First-principles data

B3LYP-D4/C-PCM with no outer waters gives [RuBr(H2O)5]²⁺(aq) (octahedral, S = 1/2) a Ru-Br distance of 2.456 angstrom, a shortest Ru–O(aqua) bond length of 2.044 angstrom and a longest Ru–O(aqua) distance of 2.096 angstrom.